{"formula": "AlCl3", "case": "sheet", "xc": "GGA-PBE", "electron affinity [eV]": 2.45}
{"formula": "(11-20) In2GaN3 surface", "sg": "No. 156", "case": "3.4 Å slab", "xc": "GGA-PBEsol", "electron affinity [eV]": 4.21}
{"formula": "(11-20) GaVC2 surface", "sg": "No. 186", "case": "8.3 Å slab", "xc": "PW91", "electron affinity [eV]": 4.13}
{"formula": "wurtzite ZnSe", "sg": "P63mc", "case": "(10-10) surface, 10.3 Å film", "xc": "GGA-PBEsol", "electron affinity [eV]": 3.96, "experiment": "ZnSe (F-43m): electron affinity = 4.09 eV (300 K)"}
{"formula": "In3GaSe3S", "case": "sheet", "xc": "GGA-PBEsol", "electron affinity [eV]": 4.44}
{"formula": "ordered Bi2Te1.5S1.5", "case": "sheet", "xc": "PBE+D3(BJ)", "electron affinity [eV]": 5.08}
{"formula": "(11-20) ordered Ga0.6Al0.4As0.4Sb0.6 surface", "sg": "No. 160", "case": "4.3 Å slab", "xc": "GGA-PBE", "electron affinity [eV]": 3.78}
{"formula": "(11-20) Tl3AsSe3 surface", "sg": "No. 160", "case": "9.8 Å slab", "xc": "HSE06@PBE", "electron affinity [eV]": 3.39}
{"formula": "AgCl", "sg": "P63mc", "case": "(10-10) surface, 14.5 Å film", "xc": "GGA-PBEsol", "electron affinity [eV]": 4.97, "experiment": "AgCl (Fm-3m): electron affinity = 3 eV"}
{"formula": "AlN", "case": "(001) film, with a thickness of about 10 Å", "xc": "GGA-PBEsol", "electron affinity [eV]": 1.46}
{"formula": "alpha-quartz GeO2", "sg": "P3121", "case": "(0001) surface, 9.6 Å film", "xc": "GGA-PBE", "electron affinity [eV]": 4.92}
{"formula": "antifluorite Rb2S", "sg": "Fm-3m", "case": "(111) surface, 18.1 Å film", "xc": "HSE06@PBE", "electron affinity [eV]": 0.96}
{"formula": "alpha-SnS", "sg": "No. 62", "case": "sheet, 2 ML", "xc": "vdW-DF-cx", "electron affinity [eV]": 3.34, "experiment": "SnS (Pnma): electron affinity = 3.65 eV (single crystal, 300 K, XPS and IPES)"}
{"formula": "(10-10) GaF3 surface", "sg": "No. 167", "case": "5.7 Å slab", "xc": "GGA-PBE", "electron affinity [eV]": 5.95}
{"formula": "(1 1 0) ordered Sn0.5Ge0.5Se surface", "sg": "No. 36", "case": "4.2 Å slab", "xc": "DFT-LDA", "electron affinity [eV]": 4.30}
{"formula": "(0 0 1) rock salt PbTe surface", "sg": "No. 225", "case": "16.1 Å slab", "xc": "DFT-LDA", "electron affinity [eV]": 3.96, "experiment": "PbTe (Fm-3m): electron affinity = 4.6 eV"}